DFT-HSE06 predicts that CoNi$_8$Pd$_3$ in No. 12 has an energy of formation of -0.2 eV/atom. r²SCAN+rVV10 gives Ga$_2$InN$_3$Zr$_6$ in No. 12 an energy of formation of -1.3 eV/atom. DFT-HSE06 gives La2Sr2S3OCl2 in Pm an energy of formation of -2.5 eV/atom. DFT-PBEsol gives perovskite-type BLaRh$_3$ an energy of formation of -0.7 eV/atom.